With optB88-vdW//rev-vdW-DF2, we obtain for the reaction Ru(PhEt)(chd)* → Ru(cyclo[C(CHCH3)CHCHCHCHCH])(chd)* + H* on Ru(0001) precovered with 5.0 H per nm² (1.59 nm² cell, PhEt: ethylbenzene, chd: 1,3-cyclohexadiene) (remark: the same calculation in rev-vdW-DF2 missed its lab check on clean surfaces' barriers; the search may have missed a lower arrangement of the layer) an activation barrier from the adsorbed reactant of 0.41 eV and an energy of the transition state less that on the clean surface, both relative to the gas of 0.09 eV.

With RPBE//rev-vdW-DF2, we obtain for cyclo[CH(SiI2)CHCHCHCH]* to cyclo[CH(SiI)CHCHCHCH]* + I* over Ni-terminated δ-Ni2Si(100) (axes b < a < c) an activation barrier from the adsorbed reactant of 0.07 eV.

Calculations on the fragmentation of adsorbed CH2CH into CH2 and CH adspecies on Si-terminated t-WSi2(112) with RPBE//rev-vdW-DF2 (remark: the surface itself rearranges) yield an activation barrier from the adsorbed reactant of 0.90 eV.

With rev-vdW-DF2, we obtain for the reaction Sc(cyclo[CCHCHCHCH])CpCl* → ScCpCl* + cyclo[CCHCHCHCH]* on Al/Sc-terminated Al3Sc(111) (remark: this method missed its lab check) an activation barrier from the adsorbed reactant of 0.66 eV.

With optB88-vdW//rev-vdW-DF2, we obtain for the reaction PhMe* → cyclo[C(CH2)CHCHCHCHCH]* + H* on Mo(110) (remark: the same calculation in rev-vdW-DF2 missed its lab check) an activation barrier from the adsorbed reactant of 0.28 eV and an energy of the transition state relative to the gas-phase reactant of -2.11 eV.

With optB88-vdW//rev-vdW-DF2, we obtain for the reaction SiHF* → SiF* + H* on Si-terminated CoSi2(111) (remark: the same calculation in rev-vdW-DF2 missed its lab check) an activation barrier from the adsorbed reactant of 1.04 eV.

With rev-vdW-DF2, we obtain for the reaction SiHN(C(CH3)(NCH(CH3)2))(CH(CH3)2)* → iPr-amd* + SiH* on Co/Si-terminated CoSi(100) (iPr-amd: N,N'-diisopropylacetamidinate) (remark: this method missed its lab check) an activation barrier from the adsorbed reactant of 0.14 eV.

With optB88-vdW//rev-vdW-DF2, we obtain for SiIN(CH3)2* → N(CH3)2* + SiI* on Si-terminated TaSi2(10-12) (remark: the same calculation in rev-vdW-DF2 missed its lab check) an activation barrier from the adsorbed reactant of 0.45 eV.

With r2SCAN+rVV10//rev-vdW-DF2, we obtain for CH3N(a) → CH3(a) + N(a) on the Ir(111) facet (remark: the same calculation in rev-vdW-DF2 missed its lab check) an activation barrier from the adsorbed reactant of 1.79 eV.

Calculations on the elementary step CH3C(CH2)CH2* → CH3C(CH)CH2* + H* on the N-terminated (10-11) surface of ε-phase TaN with RPBE//rev-vdW-DF2 yield an activation barrier from the adsorbed reactant of 0.71 eV.

Calculations on CHCHO(ads) → HCO(ads) + CH(ads) on Ni(111) with r2SCAN+rVV10//rev-vdW-DF2 (remark: the same calculation in rev-vdW-DF2 missed its lab check) yield an activation barrier from the adsorbed reactant of 0.91 eV.

With RPBE//rev-vdW-DF2, we obtain for C2H2* → 2 CH* on N/Ti-terminated TiN(100) an activation barrier from the adsorbed reactant of 1.67 eV and an energy of the transition state relative to the gas-phase reactant of 1.68 eV.

Calculations on the reaction Ir(C2H4)(Cp)* → Ir(Cp)* + C2H4* on Si-terminated IrSi(011) (axes b < a < c) with optB88-vdW//rev-vdW-DF2 (remark: the same calculation in rev-vdW-DF2 missed its lab check) yield an activation barrier from the adsorbed reactant of 0.71 eV.

With optB88-vdW//rev-vdW-DF2, we obtain for the dissociation of adsorbed Mo(CO)4 into adsorbed Mo(CO)3 and CO on Si-terminated hexagonal MoSi2(10-11) (remark: the same calculation in rev-vdW-DF2 missed its lab check) an activation barrier from the adsorbed reactant of 0.52 eV.

With r2SCAN+rVV10//rev-vdW-DF2, we obtain for the reaction Al(Me-amd)* → Al* + Me-amd* on Al-terminated θ-CuAl2(001) precovered with 8.2 N per nm² (1.46 nm² cell, Me-amd: N,N'-dimethylacetamidinate) (remark: the same calculation in rev-vdW-DF2 missed its lab check on clean surfaces' barriers; the surface itself rearranges; the saddle has no imaginary mode on a rigid slab; the search may have missed a lower arrangement of the layer; may include a further rebuilding of the surface; the barrier may be too low, as DFT didn't follow the whole path; DFT didn't follow the whole path) an activation barrier from the adsorbed reactant of 1.16 eV.

With RPBE//rev-vdW-DF2, we obtain for MoO(NH2)Cl3* → MoO(NH)Cl3* + H* on the Mo/N-terminated β-Mo2N(001) surface an activation barrier from the adsorbed reactant of 1.60 eV.

Calculations on the reaction SiH2I2* → SiH2I* + I* on Si-terminated C49-TiSi2(021) (axes a < c < b) with optB88-vdW//rev-vdW-DF2 (remark: the same calculation in rev-vdW-DF2 missed its lab check; it probably has a faster way to split; the saddle is mainly another motion than the bond's breaking; further bonds break past the saddle) yield an activation barrier from the adsorbed reactant of 0.11 eV and an energy of the transition state relative to the gas-phase reactant of -0.48 eV.

Calculations on the reaction WHCl5* → WCl5* + H* on W(110) with r2SCAN+rVV10//rev-vdW-DF2 (remark: the same calculation in rev-vdW-DF2 missed its lab check; a pose with a barely broken bond is lower; the saddle is mainly another motion than the bond's breaking) yield an activation barrier from the adsorbed reactant of 0.13 eV.

Calculations on the reaction CHCHCHCHCH* → CHCHCH* + C2H2* on Si-terminated MnP-type RhSi(011) (axes b < a < c) with RPBE//rev-vdW-DF2 yield an activation barrier from the adsorbed reactant of 1.08 eV.

Calculations on the reaction CH3OH* → CH3O* + H* on Si-terminated NbSi2(10-12) with rev-vdW-DF2 (remark: this method missed its lab check) yield an activation barrier from the adsorbed reactant of 0.38 eV and an energy of the transition state relative to the gas-phase reactant of -0.23 eV.

With optB88-vdW//rev-vdW-DF2, we obtain for CCN(a) → C2(a) + N(a) on the Rh(211) facet (remark: the same calculation in rev-vdW-DF2 missed its lab check) an activation barrier from the adsorbed reactant of 1.63 eV.

Calculations on the reaction of adsorbed Hf(NH)I3 to give adsorbed Hf(HI)NI2 on a slab of HfN(100) terminated by Hf/N with r2SCAN+rVV10//rev-vdW-DF2 (remark: the same calculation in rev-vdW-DF2 missed its lab check; the program warned about an electronic state) yield an activation barrier from the adsorbed reactant of 3.52 eV.

Calculations on the reaction CHNH* → CH* + NH* on Si-terminated ZrSi2(021) (axes c < a < b) with r2SCAN+rVV10//rev-vdW-DF2 (remark: the same calculation in rev-vdW-DF2 missed its lab check) yield an activation barrier from the adsorbed reactant of 0.86 eV.

Calculations on the reaction Al(CH3)I2* → Al(CH3)I* + I* on Al-terminated Al3Ti(110) with r2SCAN+rVV10//rev-vdW-DF2 (remark: the same calculation in rev-vdW-DF2 missed its lab check) yield an activation barrier from the adsorbed reactant of 0.03 eV and an energy of the transition state relative to the gas-phase reactant of -2.06 eV.

With rev-vdW-DF2, we obtain for the reaction AlHI2* → AlI2* + H* on Al-terminated Al3Ta(110) (remark: this method missed its lab check; the top lies below the separated reactants or products) an activation barrier from the adsorbed reactant of 0.55 eV and an energy of the transition state relative to the gas-phase reactant of -1.99 eV.

Calculations on the reaction Al(Me-amd)I* → Al(Me-amd)* + I* on Al/Rh-terminated RhAl(110) (Me-amd: N,N'-dimethylacetamidinate) with RPBE//rev-vdW-DF2 (remark: a pose with a barely broken bond is lower) yield an activation barrier from the adsorbed reactant of 0.02 eV.

With rev-vdW-DF2, we obtain for the elementary step SiH2OCH(CH2N(CH3)2)(CH3)* → SiH2* + dmap* over Si-terminated NiSi2(111) (dmap: 1-dimethylamino-2-propoxide) (remark: this method missed its lab check) an activation barrier from the adsorbed reactant of 0.81 eV.

Calculations on Al(N(CH3)2)2Cl* → Al(N(CH3)2)Cl* + N(CH3)2* on the Al-terminated γ-TiAl(110) surface with r2SCAN+rVV10//rev-vdW-DF2 (remark: the same calculation in rev-vdW-DF2 missed its lab check; the slab's lower magnetic state isn't used) yield an activation barrier from the adsorbed reactant of 0.90 eV and an energy of the transition state relative to the gas-phase reactant of -2.14 eV.

Calculations on the decomposition of chemisorbed or physisorbed CHOH to surface-bound COH and H on Ni/Si-terminated NiSi(111) with rev-vdW-DF2 (remark: this method missed its lab check) yield an activation barrier from the adsorbed reactant of 0.99 eV.

Calculations on the reaction cyclo[CH(CH2CH3)CH2CH2CH2CH2]* → cyclo[C(CH2CH3)CH2CH2CH2CH2]* + H* on Al/Co-terminated CoAl(110) with RPBE//rev-vdW-DF2 (remark: the reactant is unbound in this method, so this means little) yield an activation barrier from the adsorbed reactant of 1.31 eV.

Calculations on the reaction O2* → 2 O* on Sc/Si-terminated ScSi(010) (axes c < a < b) with optB88-vdW//rev-vdW-DF2 (remark: the same calculation in rev-vdW-DF2 missed its lab check; the program warned about an electronic state; it probably has a faster way to split) yield an activation barrier from the adsorbed reactant of 0.28 eV and an energy of the transition state relative to the gas-phase reactant of -3.90 eV.